- AuAg intermetallic in #187: EAM (force field) energy relative to the CuPt type structure 0.270 meV/atom
- hexagonal WSi2 in P6222, -4.5% biaxial strain in the (0001) plane: HSE calculated smallest direct gap 1.152 eV
- fcc Rh: GGA-PBEsol lattice constant a 3.779 Å, density 12.66 g/cm³, mean distance to the nearest neighbour 2.672 Å [lab value: a = 3.803 Å (296 K, X-ray diffraction), density 12.44 g/cm³ (fcc, 293 K)]
- ScInNb2S4Se4, sheet: GGA-PBE lattice constant a 7.147 Å, lattice constant b 13.11 Å, mean distance to the nearest neighbour 2.505 Å, height between the outermost atoms 3.121 Å, shortest distance from S to its first shell of neighbours 2.350 Å, longest distance from S to its first shell of neighbours 2.731 Å